Simulation summary

- orthorhombic Ge2Si2TiV(110) slab [No. 22], film 4.1 angstroms in thickness: r2SCAN meta-GGA surface energy σ 1.26 J/m²
- tetragonal O4SbV [No. 119]: DFT (PBE) (remark: not the ground state) electronic density of states near the Fermi level (within about 0.2 eV) 0.328 states/eV per atom, electron spin polarization in an energy window around EF 70.54 %, largest on-site spin moment 1.611 Bohr magnetons
- B2 CoFe(110) slab, film 11.9 angstroms in thickness: DFT (PBEsol) surface energy σ 2.66 J/m²
- cubic ordered Na0.5Li1.5S [No. 227], neutral point defect F_i, cell size N_atoms = 24: revTPSS total magnetization of the cell 1 Bohr magnetons, largest on-site spin moment 0.110 Bohr magnetons
- monoclinic Si [No. 12], neutral point defect V_Si (site 2 of 4), cell size N_atoms = 48: DFT (PBE) mean outward displacement of first-shell atoms from the defect site -0.020 Å, greatest distance moved by any host atom 0.277 Å
- WMoTe4 [Cm]: GLLB-SC (remark: doubtful) electron effective mass 0.45 m_e
- In2GaAsP2 [Cc], (010) surface, 18.5 Å film: r2SCAN+D3(BJ) electron affinity 4.03 eV
- monoclinic HfNbSe4 [No. 10], two-dimensional structure, 2-layer: DFT-LDA E_vac − EF 5.27 eV
- MnP-type CrP [Pnma]: r2SCAN meta-GGA (remark: doubtful: it includes the strain energy of another functional's geometry) formation energy from the elements -0.41 eV atom⁻¹; vs experiment: formation enthalpy = -106.7 kJ/mol, or -0.5529 eV/atom (298 K, relative to red phosphorus)
- tetragonal Al7Si [No. 123], neutral point defect V_Al (site 1 of 3), cell size N_atoms = 32: DFT (PBEsol) mean outward displacement of first-shell atoms from the defect site -0.055 Å, greatest distance moved by any host atom 0.080 Å
- cubic CsKSe(110) slab [No. 216], film 11.3 angstroms in thickness: AM05 electron affinity 1.39 eV
- rhombohedral AsP [No. 160]: DFT-LDA bulk modulus K 69 GPa
- ScSi2TaO8 [I-4m2]: DFT (PBE) bulk modulus K 215 GPa
- zinc-blende TiC [F-43m], (110) surface, 8.3 Å film: SevenNet-l3i5 (machine-learned potential) surface energy σ 1.77 J/m²; vs experiment: TiC (Fm-3m): mean surface energy = 1.19 J/m² (polycrystal)
- orthorhombic AuGa(010) slab [No. 62], film 7.5 angstroms in thickness: r2SCAN meta-GGA (remark: doubtful) electronic density of states near the Fermi level (within about 0.2 eV) 0.380 states/eV per atom
- orthorhombic ordered VTa0.5Nb0.5O4 [No. 21]: r2SCAN meta-GGA (remark: doubtful: it includes the strain energy of another functional's geometry) mixing energy relative to VNbO4 and VTaO4 in the I-4m2 structure 1.915 meV atom⁻¹
- monoclinic ordered Sn0.5Si0.5O2 [No. 3], point defect Sb_Sn (site 2 of 2), site fraction 1/6: DFT (PBE) total magnetization of the cell 0.926 Bohr magnetons, largest on-site spin moment 0.197 Bohr magnetons
- tetragonal Pd4Se(001) slab [No. 114], film 8.5 angstroms in thickness: DFT (PBEsol) E_vac − EF 4.83 eV
- MoAs [P63/mmc]: SCAN electronic density of states near the Fermi level (within about 0.4 eV) 0.419 states/eV per atom
- trigonal ordered Ge0.375Si0.625 [No. 156], neutral point defect V_Si (site 3 of 5), Si-rich limit, 32-atom supercell: DFT (PBEsol) formation enthalpy 2.41 eV
- tetragonal ordered In0.2Ga0.8 [No. 125]: DFT (PBEsol) electronic density of states near the Fermi level (within about 0.2 eV) 0.390 states/eV per atom
- ω-Zr [P6/mmm], (0001) surface, 5.2 Å film: DFT (PBE) electronic density of states near the Fermi level (within about 0.2 eV) 1.603 states/eV per atom
- cubic ordered Na0.25Li0.75H [No. 221]: PBEsol+D3(BJ) Voigt–Reuss–Hill shear modulus 38.69 GPa, Young's modulus (Voigt–Reuss–Hill average) 85.59 GPa, mixing energy relative to LiH and NaH in the Fm-3m structure 64.12 meV atom⁻¹
- orthorhombic Co2PdPt(110) slab [No. 47], film 8.7 angstroms in thickness: DFT (PBE) E_vac − EF 5.06 eV
- BiSbSe2Te, point defect I_Te in a sheet, I doping level: 25%: PBE+D3 theoretical largest energy gap near the Fermi level 0.695 eV, theoretical HOMO-LUMO energy gap ΔEHL 0.000 eV
- TiWCN [P3m1]: HSE06 hybrid DFT largest on-site spin moment 0.791 Bohr magnetons
- monoclinic Al3Ni(010) slab [No. 12], film 5.6 angstroms in thickness: DFT (PBEsol) electronic density of states near the Fermi level (within about 0.2 eV) 0.586 states/eV per atom
- rhombohedral ordered Ga0.2Al0.8P0.2As0.8 [No. 160]: DFT (PBE) cell volume per atom 23.0 A^3/atom
- orthorhombic CdTe [No. 44], point defect As_Te, +1% (110) epitaxial strain, dopant fraction 1/16: DFT (PBEsol) theoretical largest energy gap near the Fermi level 0.462 eV, theoretical HOMO-LUMO energy gap ΔEHL 0.000 eV; vs experiment: undoped CdTe (F-43m): band gap = 1.45 eV (298 K)
- tetragonal ordered Ge0.5SiSn0.5C(100) slab [No. 119], film 3.5 angstroms in thickness: DFT (PBEsol) electron affinity 3.63 eV
- monoclinic ordered Ge0.8Sn0.1Si0.1 [No. 8]: GFN1-xTB (tight binding) mixing energy relative to Ge4Si and Ge4Sn in the Imm2 structure -8.604 meV atom⁻¹
- monoclinic ordered Zr0.5Ti0.5Si(010) slab [No. 11], film 7.4 angstroms in thickness: PW91 (remark: doubtful: it includes the strain energy of another functional's geometry) surface energy σ 1.79 J/m²